gaseous BeBr2⁺ (doublet, cation of: beryllium dibromide) was studied in ωB97X-D3(BJ), where its Hirshfeld charge on Be equals 0.44 e, its least positive Hirshfeld partial charge among the bromine atoms equals 0.07 e, its most positive Hirshfeld charge on a single Br atom equals 0.49 e, its Hirshfeld spin population ρ<sub>spin</sub>(Be) equals 0.00, its minimum Hirshfeld spin population on any Br atom equals 0.14 and its maximum Hirshfeld spin population ρ<sub>s</sub>(Br) equals 0.86.
gaseous BeF⁻ (singlet, anion of: beryllium monofluoride) was studied in ωB97X-D3(BJ), where its Hirshfeld charge on Be equals -0.63 e and its Hirshfeld charge on F equals -0.37 e.